Computed values

[DD-PBE0 on HSE06 geometries] β-Si3N4 (P63/m), interstitial Si, charge -3, spin 1/2, about C3h symmetry: total net spin on nitrogen atoms = 0.29 electrons, total net spin on silicon atoms = 0.71 electrons
[optB86b-vdW] a parallel bilayer of InSe in AbbA AbbA stacking, under a vertical pressure of 1 GPa, sites lettered from the bottom, anions in capitals (remark: not checked against measurements; sensitive to the choice of valence shells): energy (enthalpy) relative to AbbA BccB stacking = 157.68 meV per unit cell, interlayer distance between facing atomic planes = 3.571 angstrom
[HSE06 on r2SCAN geometries] InGaZnO4 (amorphous), O atom (bonded to 2 In and 1 Ga; 3.27 Å from the defect) at an O vacancy holding one H (charge +1; as H on metal; the missing O was bonded to 2 In and 1 Zn; nearest metals In at 2.0 Å, In at 2.2 Å, Zn at 2.6 Å, Ga at 3.4 Å and Ga at 3.6 Å) (remark: such values missed their lab check; a learned potential made the glass; includes a lasting rearrangement of the glass): ¹⁷O quadrupole coupling constant (C_Q) = 4.24 MHz
[r2SCAN+rVV10] clean Cu(111) surface, F atom (bonded to Ta; F-Ta 1.88 Å; one of 4 alike) of intact adsorbed TaF5, coverage 1.14 per nm²: height z (z = 0 at the top heavy atom of the adsorbate-free surface) = 2.7 angstrom
[r2SCAN+rVV10//rev-vdW-DF2] H2 adsorbed on Mo(110) (remark: the same calculation in rev-vdW-DF2 missed its lab check on binding energies): adsorption Gibbs free energy ΔG_ads(T, p) at T = 200 °C and p = 10 Pa, harmonic approximation = 0.45 eV, adsorption Gibbs free energy ΔG_ads(T, p) at T = 300 °C and p = 10 Pa, harmonic approximation = 0.64 eV, adsorption Gibbs free energy ΔG_ads(T, p) at T = 400 °C and p = 10 Pa, harmonic approximation = 0.83 eV
[B2GP-PLYP-D3(BJ)//ωB97X-D3(BJ)] RuI3⁻ formation by electron attachment to gas-phase RuI4 with loss of a neutral iodine atom (remark: not checked against measurements): thermodynamic threshold energy at 0 K = -1.16 eV
[LAK on r2SCAN geometries] amorphous In-Ga oxide (In:Ga = 1:5), O atom (bonded to 1 In and 2 Ga at 1.84 to 2.07 Å) (the higher in coupling of 2 such), defect-free, quenched sample 1 (remark: such values missed their lab check; a learned potential made the glass): ¹⁷O quadrupole coupling constant (C_Q) = 5.01 MHz
[PBEsol ΔSCF on r2SCAN+rVV10 geometries] hydroxylated monoclinic HfO2(-111), with 2.3 terminal OH and 2.3 bridging OH per nm², surface O atom (bonded to 2 Hf; accepting an H bond from N; 0.7 Å below the adsorbate-free surface's top heavy atom) beside reacted Sn(NMe2)4 (turned into C8H25N4Sn (with H from the slab, on Hf and O)), coverage 0.76 per nm² (remark: its lab check passed, but had no case like this; other products may be lower): O 1s binding energy (referenced to the vacuum level of the adsorbate-free surface, calibrated to one measured line) = 534.52 eV, O 1s binding energy shift relative to the substrate peak = -0.83 eV
[PBEsol on r2SCAN geometries] W (#229), W vacancy at the unstable stacking fault for 1/2[1-11](110) slip (remark: not checked against measurements; the reference site may not be converged): segregation energy at the site closest to the fault plane (negative = bound) = -0.756 eV
[PBEsol + Boltzmann transport with electron-phonon scattering] CsCl-type CaPd (remark: the same calculation in r2SCAN missed its lab check): phonon contribution to the electrical resistivity at 295 K = 7.59 micro-ohm cm, carrier mean free path of the electrons at 295 K, as the ρλ product over the electron-phonon resistivity = 21.5 nm
[DFT-r2SCAN] a-InZnO (In:Zn = 1:3), O atom (bonded to 1 In and 3 Zn at 1.92 to 2.24 Å), defect-free, quenched sample 3 (remark: such values missed their lab check; a learned potential made the glass): ¹⁷O quadrupole coupling constant (C_Q) = 2.60 MHz, quadrupolar asymmetry parameter ηQ = 0.81
[a mean-field microkinetic model on r2SCAN+rVV10//rev-vdW-DF2 (worse than guessing on published processes)] thermal ALD of Ru on Ru(0001) from Ru(PhEt)(chd), then O2, then NH3, doses: 10 Pa for 2 s then 100 Pa for 10 s then 100 Pa for 10 s, with 5 s purges, PhEt: ethylbenzene, chd: 1,3-cyclohexadiene (remark: this model missed its lab check; the model has no sink for the precursor's carbon, so any that stays limits growth; no sign that the precursor is stable): upper edge of the ALD window within the scanned range of 50 to 400 °C = 400 °C
[scalar-relativistic LDA] single gas-phase pair of neutral Si and Ti atoms, lowest electronic state found, relative to the separate atoms (remark: not checked against measurements): pair interaction energy at an interatomic distance of 1 Å = 66.95 eV, pair interaction energy at an interatomic distance of 1.1 Å = 40.79 eV, pair interaction energy at an interatomic distance of 1.2 Å = 24.67 eV, pair interaction energy at an interatomic distance of 1.3 Å = 14.81 eV, pair interaction energy at an interatomic distance of 1.4 Å = 8.659 eV, pair interaction energy at an interatomic distance of 1.5 Å = 4.277 eV
[r2SCAN+rVV10] silanol-terminated SiO2(101) in the α-cristobalite structure, αOH = 4.9 OH/nm² (single silanols only), reaction O-SiH2(NHtBu)* → O-SiH2(NH2)* + Me2C=CH2 (alkene elimination; following O-H* + SiH2(NHtBu)2 → O-SiH2(NHtBu)* + tBuNH2; the grafted Si is bonded to one O of the surface), 1.63 nm² cell: zero-point correction to the activation barrier = -0.14 eV, ZPE(separated products) − ZPE(initial state) = -0.05 eV
[B2GP-PLYP-D3(BJ)//ωB97X-D3(BJ)] the gas-phase dissociative electron attachment e⁻ + SiEt(NMe2) → Si(NMe2) + C2H5⁻ (remark: not checked against measurements): thermodynamic threshold energy at 0 K = 3.13 eV
[DD-PBE0 on HSE06 geometries] Hf1 O4 Zr1 (#7), Sb_Hf defect, polar orthorhombic phase, Hf and Zr in alternate (001) planes, charge -2, spin 1/2, about C1 symmetry, nucleus: Zr with 7 O at 2.08 to 2.29 Å, 3.33 Å from the atom with the most spin (remark: hardly checked against measurements for such a metal; this charge is never the stable one; a lower, rearranged state exists; much of the isotropic part may be the PAW potential's error; the isotropic part is numerically unsure by about 3 MHz; the orbital term is left out, and may be large; the isotropic part lacks core polarization): a_iso(⁹¹Zr) = 43.7 MHz
[r2SCAN+rVV10] shorted PbTiO3-based FeCAP (P4mm phase, (001) orientation) with Pt(001) electrodes, 17 cation planes thick, ending in PbO, at -2% biaxial strain, fcc Pt strained to fit the film, abrupt single-domain model, at the interface that the polarization points toward (remark: not checked against measurements): distance between the film's outermost cation plane and the first electrode plane = 2.70 angstrom, corrugation of the electrode plane nearest the film = 0.12 angstrom, electrode Bader charge (half nearest the interface) = -2.42 e/nm², average Bader charge of the film's outermost O atoms = -1.16 e, largest outward offset of the film's O from its terminal cation layer = -0.61 angstrom
[DD-RSH-CAM] 2H-MoS2, As_i defect (remark: a lower state may be missing; this method missed its lab check): transition level ε(+2/+1) measured from the VBM = 0.42 eV, transition level ε(+2/+1) measured down from the CBM = 1.05 eV, transition level ε(+1/−1) measured from the VBM = 0.54 eV, transition level ε(+1/−1) measured down from the CBM = 0.92 eV
[HSE06 at r2SCAN's lattice] c-In2O3, F_O defect, charge +1, C1 symmetry, atom: the defect's F, with 4 In and 2 O as neighbours: Einstein frequency along the stiffest axis (all other atoms fixed) = 356 cm^-1
[r2SCAN+rVV10//rev-vdW-DF2] Al(C2H5)Cl(a) → AlCl(a) + C2H5(a), IrAl(110), Al/Ir termination (remark: the same calculation in rev-vdW-DF2 missed its lab check): forward activation barrier from the adsorbed reactant = 0.56 eV
[rev-vdW-DF2] rhodium cluster (n = 6) on a bare alpha-phase MoO3(010) substrate, lowest form found, unreacted with the surface (remark: the same calculation in r2SCAN+rVV10 missed its lab check): average adatom–adatom binding energy per atom of the cluster, isolated-adatom reference (positive = attractive) = 0.48 eV, E/atom above the bulk metal = 1.87 eV, Eb/n relative to isolated gas-phase atoms (positive = bound) = 4.24 eV, E_frag (4 + 2 atoms, fragments adsorbed) = 0.55 eV, E_frag (3 + 3 atoms, fragments adsorbed) = 0.73 eV
[DFT-r2SCAN] hcp Ru(0001) / ~15 Å melt-quenched TaN / hcp Ru(0001) junction, mean of 3 small samples, listed from the bottom up, close-packed rows parallel (remark: this method missed its lab check; a learned potential made the glass): rigid W_sep at the weakest rigid cut = 4.40 J m⁻², relaxed separation work at the cut weakest under rigid separation = 2.16 J m⁻²
[PBE0-D3(BJ)//ωB97X-D3(BJ)] gas-phase dissociative ionization e⁻ + Te(SiMe3)Cl → Te(SiMe3) + Cl⁺ + 2 e⁻ (remark: not checked against measurements): thermodynamic threshold energy at 0 K = 15.61 eV
[DFT-HSE06] nitrogen substituting for oxygen in amorphous indium gallium zinc oxide (In:Ga:Zn = 3:1:1), at an O site originally bonded to In at 2.06 Å, In at 2.06 Å, In at 2.17 Å (remark: a learned potential made the glass; not checked against measurements, and a related check on crystals missed; a single hole may be bound too weakly; one site in one model): transition level ε(+1/0) measured down from the CBM = 0.57 eV, transition level ε(0/−1) measured down from the CBM = 0.46 eV, transition level ε(+1/0) measured from the VBM = 1.65 eV, transition level ε(0/−1) measured from the VBM = 1.75 eV